{"formula": "am-InGaZnO4", "case": "Ga atom (neighbours O at 1.84, 1.87 and 1.89 Å; H at 1.60 Å; nearest metal Zn at 2.72 Å; 1.6 Å from the defect) at interstitial H (charge -1; as H on metal; nearest metals Ga at 1.6 Å, Zn at 1.8 Å, Zn at 2.9 Å, Ga at 3.1 Å and Zn at 3.5 Å)", "xc": "r²SCAN ΔSCF", "remark": "not checked against measurements; a learned potential made the glass; usually not the lowest form at this charge; includes a lasting rearrangement of the glass; without the cell's charged background, about 0.2 eV higher per unit of positive charge", "Ga 2p chemical shift in binding energy, referenced to the average of all Ga sites in the defect-free film [eV]": 0.14}